Computed values

According to r²SCAN, a (101)-oriented surface of PdCo4Fe5 [#83] (10.4 Å film) has a magnetic moment of 2.3 μ_B/atom.
According to r²SCAN, ordered Hg0.6Zn0.4Se0.4Te0.6 [#8] has a ΔEf of -0.4 eV/atom.
According to r2SCAN+SOC, a neutral N-site vacancy (V_{N}) (next to 1 Hf, 2 Nb and 3 Ti) in ordered Hf0.5Ti2.5NbN4 [#139] (32-atom cell, from the pure elements) has a ΔEf of 2.5 eV.
According to GGA-PBEsol, a neutral Se vacancy (site 1 of 3) in Hf2Sn2S5Se3 [Pm] (24-atom cell) has a calculated widest DOS gap near the Fermi level EF of 0.458 eV and a calculated highest occupied to lowest unoccupied eigenvalue gap of 0.458 eV.
According to OFR2, Lu2GeTe [I-42d] has a ΔEf of -0.6 eV/atom.
At the MACE-MPA-0 (machine-learned potential) level, Ga2Ge2O7 [#14] shows a polycrystalline shear modulus in the Voigt-Reuss-Hill approximation of 49.94 GPa, an E_VRH of 127.9 GPa, a Poisson's ratio (Voigt–Reuss–Hill average) of 0.280, a longitudinal sound velocity vl (polycrystalline) of 5.823 km/s, a speed of sound (shear waves, polycrystal) of 3.218 km/s and a Debye temperature derived from elastic moduli of 461.0 K.
According to PET-OMat-S (machine-learned potential), ZrHf2N2 [#160] (remark: without LO-TO splitting) has an ω_max(Γ) of 472 cm^-1.
At the PET-OMat-S (machine-learned potential) level, La5FeAg2 [Pbam] shows an atomic volume of 30 A^3/atom.